Computed values

r2SCAN + spin-orbit coupling gives orthorhombic BaMgTe2 (Pnma) a valence-band spin splitting of 0.00 meV, a valence-band linear Rashba/Dresselhaus spin-splitting coefficient of 0.00 eV Å, a conduction-band spin splitting of 0.00 meV and a conduction-band spin-splitting coefficient α of 0.00 eV Å.

r2SCAN + spin-orbit coupling predicts that AsPO4 (Pnma) has a SOC-corrected r2SCAN band gap of 5.45 eV.

r2SCAN meta-GGA predicts that Sc2CoAuC (P4/mmm) has an ε2^inter(3 eV) of 10 and an ε2^inter(5 eV) of 7.6.

r2SCAN meta-GGA predicts that Nb4InSiC2 (P-6m2) has a Vzz at the In nucleus of -20.7 ×10²¹ V/m², an In-site field-gradient asymmetry parameter of 0.00, an In quadrupolar coupling constant CQ (absolute value) of 386 MHz, a highest In NQR frequency of 64.4 MHz, a Vzz at the Si nucleus of -5.17 ×10²¹ V/m² and a Si-site field-gradient asymmetry parameter of 0.00.